Simulation summary

[r2SCAN] monoclinic ReSi17N24 (Pm): net magnetization = 0.00 μ_B/atom
[r²SCAN+U] monoclinic Co2(PO4)F (Cc): net magnetization = 0.00 μ_B/atom
[r2SCAN] orthorhombic SrSc2O4 (Cmcm): net magnetization = 0.00 μ_B/atom
[r²SCAN+U] Th2S3-type Ti2O3: net magnetization = 0.00 μ_B/atom